Calculated properties

interstitial N at the coincidence interface of Si-terminated NiSi2(111) with Ti-terminated TiN(111) (one solute atom per 0.88 nm², matched at 7:12 surface cells, rotated by 10.9°, TiN strained by -2.8% and -2.8%) was studied in r²SCAN (remark: not checked against measurements; an idealized interface, with no sites tried inside the TiN; the conductor would break within itself first), where its free-surface segregation energy from an interstitial site in bulk NiSi2 (negative if bound) (solute on the NiSi2 fracture surface) equals -0.71 eV.